rMS-RPBEl run on hexagonal TaWIr6 (P-6m2, #187) finished: formation energy = -0.54 eV per atom
SOGGA run on HfTaSi (Ima2) finished: formation energy = -0.75 eV per atom
r2SCAN+rVV10 run on tetragonal Ru2PtPd (P4/mmm, #123) (remark: doubtful: it includes the strain energy of another functional's geometry) finished: formation energy = 0.19 eV per atom
DFT (PBEsol) run on Au2CuIn (I4/mmm) finished: formation energy = -0.10 eV per atom
rVV10 run on SnSc4Te7 (P-3m1) finished: formation energy = -0.99 eV per atom
rVV10 run on HfVI6 (P-31m) (remark: not the ground state) finished: formation energy = -1.11 eV per atom
DFT (r2SCAN) run on trigonal BaFeSeO6 (P312, #149) finished: formation energy = -1.60 eV per atom
DFT (r2SCAN) run on tetragonal RhCo2Sn (P4/mmm, #123) finished: formation energy = -0.02 eV per atom
PET-OMAD-S (machine-learned potential) run on Pt4Hg (R-3m) finished: formation energy = 0.05 eV per atom
hybrid DFT (HSE06) run on In2GaAlS4 (I-4) finished: formation energy = -0.70 eV per atom
DFT (LDA) run on orthorhombic SrCaMg4Al2Sn2 (Amm2, #38) (remark: doubtful: it includes the strain energy of another functional's geometry) finished: formation energy = -0.33 eV per atom
hybrid DFT (HSE06) run on orthorhombic Ge3SnS2Se2 (Cmmm, #65) finished: formation energy = -0.16 eV per atom